{"formula": "Nb3V5O20", "sg": "P4", "xc": "r²SCAN", "ΔH_f [eV/atom]": -2.64}
{"formula": "Al5InSb6", "sg": "Cm, #8", "xc": "r2SCAN+rVV10", "ΔH_f [eV/atom]": -0.18}
{"formula": "TiZr2HfN4", "sg": "P4/mmm, #123", "xc": "r²SCAN", "ΔH_f [eV/atom]": -1.88}
{"formula": "TaRbN2", "sg": "I-42d, #122", "xc": "r²SCAN", "ΔH_f [eV/atom]": -1.11}
{"formula": "1T-TiTe2", "sg": "P-3m1, #164", "xc": "r2SCAN+rVV10", "ΔH_f [eV/atom]": -0.83, "measured": "formation enthalpy = -50.9 kcal/mol"}
{"formula": "MnCaSiS4", "sg": "Pmn21, #31", "xc": "r²SCAN", "ΔH_f [eV/atom]": -1.25}
{"formula": "Li2Pt3P", "sg": "P4132", "xc": "r²SCAN", "ΔH_f [eV/atom]": -0.76}
{"formula": "TcAgO4", "sg": "I41/amd, #141", "xc": "r2SCAN+rVV10", "ΔH_f [eV/atom]": -1.20}
{"formula": "MgTe", "sg": "R3m, #160", "xc": "HSE06+D3", "ΔH_f [eV/atom]": -0.97, "measured": "MgTe (wurtzite (B4), P63mc): formation enthalpy = -208 kJ/mol (298 K)"}
{"formula": "GaNiO3", "sg": "P-1, #2", "xc": "r2SCAN+U", "ΔH_f [eV/atom]": -1.50}
{"formula": "Zr2Si3", "sg": "I-4m2, #119", "xc": "r²SCAN", "ΔH_f [eV/atom]": -0.78}
{"formula": "LiNiGe", "sg": "P4/nmm", "xc": "GGA-PBEsol", "ΔH_f [eV/atom]": -0.36}
{"formula": "VCrGaO4Cl", "sg": "P-1, #2", "xc": "r2SCAN+U", "ΔH_f [eV/atom]": -2.17}
{"formula": "SrBaSi", "sg": "F-43m, #216", "xc": "r2SCAN+rVV10", "ΔH_f [eV/atom]": -0.42}
{"formula": "Al2CO", "sg": "Pna21", "xc": "r²SCAN", "ΔH_f [eV/atom]": -1.43}
{"formula": "Ga2Ge2O7", "sg": "C2/m, #12", "xc": "HSE", "ΔH_f [eV/atom]": -1.75}